When a neutral vacant Ir site in tetragonal In4CuIr [P4/mmm] (24-atom supercell, referenced to the pure elements) is calculated with SOGGA (remark: doubtful: it includes the strain energy of another functional's geometry), the defect formation energy is 0.86 eV. When the neutral H interstitial in tetragonal NiCoLa2N [P4/mmm] (30-atom supercell, referenced to the pure elements) is calculated with PBEsol (remark: doubtful: the cells may differ in a second way, such as a distortion that only some of them made, so their differences needn't come from the stated change), the defect formation energy is -0.60 eV. When a neutral vacant Co site (next to 6 Co) in rhombohedral AgCo7Ta4 [R-3m] (36-atom supercell, referenced to the pure elements) is calculated with PBEsol, the defect formation energy is 2.28 eV. We ran r2SCAN on a neutral Au vacancy (7-fold site) in Au7Al3 [P63mc] (40-atom cell, Al-rich) and found that its defect formation energy is 0.41 eV.